Calculated properties

DFT (r2SCAN) gives the TiTe$_4$ (110) surface in P4/mcc, No. 124 (film 9.1 angstroms in thickness) an ionization potential (IP) of 4.75 eV.
DFT (PBEsol) gives the ScBiSe$_3$ (100) surface in P2$_1$/m, No. 11 (film 13.0 angstroms in thickness) an ionization potential (IP) of 5.98 eV.
hybrid DFT (HSE06) gives the In$_5$As$_2$Sb$_3$ (100) surface in Imm2, No. 44 (film 9.0 angstroms in thickness) an ionization potential (IP) of 5.07 eV.
HSE12 gives the BaZnO$_2$ (010) surface in Pna2$_1$, No. 33 (film 7.3 angstroms in thickness) an ionization potential (IP) of 5.12 eV.
PBEsol+D3 gives the (11-20) surface of RbNaHg2Br6 in R-3 (10.7 Å film) (remark: doubtful: the cells may differ in a second way, such as a distortion that only some of them made, so their differences needn't come from the stated change) an ionization potential (IP) of 6.64 eV.
MS1 predicts that the (010) surface of Ca2ScBiO6 in P21/c (5.8 Å film) has an ionization potential (IP) of 5.71 eV.
DFT (r2SCAN) gives the zircon-type GdCrO$_4$ (110) surface (film 5.1 angstroms in thickness) an ionization potential (IP) of 5.33 eV.
r²SCAN+D3(BJ) predicts that the (10-10) surface of BaTiV2O8 in P-3m1 (9.5 Å film) has an ionization potential (IP) of 7.54 eV.
DFT (r2SCAN) predicts that the K$_2$BC$_3$N$_3$ (010) surface in Fdd2, No. 43 (film 6.6 angstroms in thickness) has an ionization potential (IP) of 3.91 eV.
DFT (PBEsol) predicts that the AgBO$_2$ (001) surface in C2/c, No. 15 (film 7.6 angstroms in thickness) has an ionization potential (IP) of 6.34 eV.
DFT (PBEsol) predicts that the (11-20) surface of SrCuAs in P63/mmc (6.3 Å film) has an ionization potential (IP) of 3.78 eV.
HISS predicts that the Tl$_2$MnSiSe$_4$ (100) surface in I$\bar{4}$2m, No. 121 (film 4.0 angstroms in thickness) (remark: not the ground state) has an ionization potential (IP) of 6.03 eV.
DFT (PBEsol) predicts that the (11-20) surface of InAl3As4 in P3m1 (8.2 Å film) has an ionization potential (IP) of 5.40 eV.
DFT (PBEsol) predicts that the BaHfAs$_2$ (11$\bar{2}$0) surface in P6$_3$/mmc, No. 194 (film 8.0 angstroms in thickness) has an ionization potential (IP) of 3.36 eV.
PBEsol+D3 gives the InAl$_4$N$_5$ (100) surface in I$\bar{4}$, No. 82 (film 10.6 angstroms in thickness) an ionization potential (IP) of 5.81 eV.
hybrid DFT (HSE06) predicts that the HfTaSi$_2$C$_4$ (11$\bar{2}$0) surface in P3m1, No. 156 (film 6.5 angstroms in thickness) has an ionization potential (IP) of 4.12 eV.
r²SCAN+D3(BJ) gives the (010) surface of RbHS in P21/m (20.2 Å film) an ionization potential (IP) of 4.86 eV.
HSE12 predicts that a thin (001)-oriented layer of CsLiPbSe$_2$ (around 10 Å in thickness, indices relative to the ordered structure's axes, outermost Cs exchanged for K) has an ionization potential (IP) of 4.61 eV.
DFT (PBEsol) gives the (110) surface of Ge4C in C2/m (14.4 Å film) an ionization potential (IP) of 4.40 eV.
hybrid DFT (HSE06) predicts that V substituting for Zr in a sheet of ZrTiI4 (1 in 6) has an ionization potential (IP) of 4.40 eV.
SG4 predicts that the Ba$_2$Zr$_3$O$_8$ (110) surface in C2/m, No. 12 (film 11.5 angstroms in thickness) has an ionization potential (IP) of 4.89 eV.
DFT (r2SCAN) predicts that the NiAlS$_2$ (110) surface in I$\bar{4}$2d, No. 122 (film 3.7 angstroms in thickness) has an ionization potential (IP) of 5.36 eV.
BLYP predicts that the (100) surface of InSb2Se in P-1 (8.0 Å film) has an ionization potential (IP) of 4.54 eV.
HSEsol gives a thin (311)-oriented layer of Li$_2$O (film thickness ~14 Å) an ionization potential (IP) of 5.11 eV.